Simulation summary

Q: What does DFT-r2SCAN give for the (311) tantalum surface (Im-3m, no. 229) (thickness t = 5.4 Å)?
A: The mean nearest-neighbour (NN) spacing is 2.676 Å, the z_max − z_min of the slab's atomic positions is 4.467 Å and the minimum interatomic distance is 2.560 Å.

Q: What does DFT-r2SCAN give for the (010) surface of MnFeGe (Pmmn) (3.8 Å film)?
A: The mean nearest-neighbour (NN) spacing is 2.471 Å, the z_max − z_min of the slab's atomic positions is 2.417 Å and the minimum interatomic distance is 2.370 Å.

Q: What does DFT-r2SCAN give for the (001) Y5AuTe4 surface (I4/m, no. 87) (thickness t = 9.1 Å)?
A: The mean nearest-neighbour (NN) spacing is 2.929 Å, the z_max − z_min of the slab's atomic positions is 6.526 Å and the minimum interatomic distance is 2.750 Å.

Q: What does DFT-PBEsol give for the (001) potassium hexafluoroantimonate surface (Fm-3m, no. 225) (thickness t = 4.5 Å)?
A: The mean nearest-neighbour (NN) spacing is 1.994 Å, the z_max − z_min of the slab's atomic positions is 3.778 Å and the minimum interatomic distance is 1.889 Å.

Q: What does DFT-r2SCAN give for the (11-20) surface of IrSb (P63/mmc) (8.0 Å film)?
A: The mean nearest-neighbour (NN) spacing is 2.610 Å, the z_max − z_min of the slab's atomic positions is 6.437 Å and the minimum interatomic distance is 2.549 Å.

Task: estimate the DFT-r2SCAN result for the (110) V5MnRu4 surface (P4/mmm, no. 123) (thickness t = 8.3 Å).
Answer: mean nearest-neighbour (NN) spacing 2.451 Å, z_max − z_min of the slab's atomic positions 6.509 Å and minimum interatomic distance 2.262 Å

Q: What does DFT-HSE06 give for the (100) surface of CsSrCl3 (P4/mbm) (3.9 Å film)?
A: The mean nearest-neighbour (NN) spacing is 2.913 Å, the z_max − z_min of the slab's atomic positions is 2.429 Å and the minimum interatomic distance is 2.738 Å.

Q: What does DFT-PBEsol give for the (110) ScHfRuCo surface (P4mm, no. 99) (thickness t = 4.5 Å)?
A: The mean nearest-neighbour (NN) spacing is 2.499 Å, the z_max − z_min of the slab's atomic positions is 2.287 Å and the minimum interatomic distance is 2.447 Å.

Q: What does DFT-PBEsol give for the (100) Gd2Au2Sn surface (P4/mbm, no. 127) (thickness t = 3.9 Å)?
A: The mean nearest-neighbour (NN) spacing is 2.960 Å, the z_max − z_min of the slab's atomic positions is 2.641 Å and the minimum interatomic distance is 2.919 Å.

Task: estimate the DFT-PBEsol result for the (100) ErSF surface (P4/nmm, no. 129) (thickness t = 3.7 Å) (remark: not the ground state).
Answer: mean nearest-neighbour (NN) spacing 2.416 Å, z_max − z_min of the slab's atomic positions 2.914 Å and minimum interatomic distance 2.313 Å

Q: What does DFT-PBEsol give for a (001)-oriented film of CsAgCl2 (~11 Å thick, outermost Ag replaced by Au)?
A: The mean nearest-neighbour (NN) spacing is 2.723 Å, the thickness between the outermost atoms is 9.304 Å and the substituent–host NN distance in the slab is 2.447 Å.

Task: estimate the DFT-PBEsol result for the (11-20) hcp nickel surface (thickness t = 4.9 Å).
Answer: mean nearest-neighbour (NN) spacing 2.371 Å, z_max − z_min of the slab's atomic positions 3.474 Å and minimum interatomic distance 2.371 Å

Task: estimate the DFT-r2SCAN result for the (010) SrZn2Al5 surface (Immm, no. 71) (thickness t = 11.0 Å).
Answer: mean nearest-neighbour (NN) spacing 2.644 Å, z_max − z_min of the slab's atomic positions 9.993 Å and minimum interatomic distance 2.483 Å

Task: estimate the DFT-r2SCAN result for the (110) surface of CaZnSn (F-43m) (11.7 Å film).
Answer: mean nearest-neighbour (NN) spacing 2.810 Å, z_max − z_min of the slab's atomic positions 10.93 Å and minimum interatomic distance 2.568 Å

Q: What does DFT-PBEsol give for the (11-20) BaIrRhCu surface (R3m, no. 160) (thickness t = 6.5 Å)?
A: The mean nearest-neighbour (NN) spacing is 2.587 Å, the z_max − z_min of the slab's atomic positions is 4.507 Å and the minimum interatomic distance is 2.399 Å.

Q: What does DFT-r2SCAN give for the (100) Sc2InN3 surface (P4/nmm, no. 129) (thickness t = 8.0 Å)?
A: The mean nearest-neighbour (NN) spacing is 2.174 Å, the z_max − z_min of the slab's atomic positions is 6.473 Å and the minimum interatomic distance is 2.097 Å.

Q: What does DFT-r2SCAN give for the (110) RhPdAgIn surface (F-43m, no. 216) (thickness t = 9.0 Å)?
A: The mean nearest-neighbour (NN) spacing is 2.732 Å, the z_max − z_min of the slab's atomic positions is 7.108 Å and the minimum interatomic distance is 2.692 Å.

Task: estimate the DFT-r2SCAN result for the (001) surface of Hf2ZrCN2 (Immm) (9.7 Å film).
Answer: mean nearest-neighbour (NN) spacing 2.212 Å, z_max − z_min of the slab's atomic positions 7.917 Å and minimum interatomic distance 2.165 Å

Task: estimate the DFT-HSE06 result for the (11-20) RbScTe2 surface (P6_3/mmc, no. 194) (thickness t = 10.6 Å).
Answer: mean nearest-neighbour (NN) spacing 3.024 Å, z_max − z_min of the slab's atomic positions 9.737 Å and minimum interatomic distance 2.771 Å

Task: estimate the DFT-PBEsol result for the (100) InSn3 surface (I4/mmm, no. 139) (thickness t = 7.0 Å).
Answer: mean nearest-neighbour (NN) spacing 3.236 Å, z_max − z_min of the slab's atomic positions 4.864 Å and minimum interatomic distance 3.197 Å

Q: What does DFT-r2SCAN give for the (001) TiAu2Zn2 surface (Cmcm, no. 63) (thickness t = 6.5 Å)?
A: The mean nearest-neighbour (NN) spacing is 2.652 Å, the z_max − z_min of the slab's atomic positions is 5.123 Å and the minimum interatomic distance is 2.593 Å.

Task: estimate the DFT-HSE06 result for the (010) surface of K2HgTe2 (C2/m) (3.5 Å film).
Answer: mean nearest-neighbour (NN) spacing 2.925 Å, z_max − z_min of the slab's atomic positions 0.000 Å and minimum interatomic distance 2.605 Å

Q: What does DFT-HSE06 give for the (0001) AgSnCl3 surface (R-3, no. 148) (thickness t = 12.0 Å)?
A: The mean nearest-neighbour (NN) spacing is 2.650 Å, the z_max − z_min of the slab's atomic positions is 9.039 Å and the minimum interatomic distance is 2.588 Å.

Q: What does DFT-HSE06 give for the (010) surface of In2Al2AsSb3 (P1) (8.8 Å film)?
A: The mean nearest-neighbour (NN) spacing is 2.604 Å, the z_max − z_min of the slab's atomic positions is 7.511 Å and the minimum interatomic distance is 2.446 Å.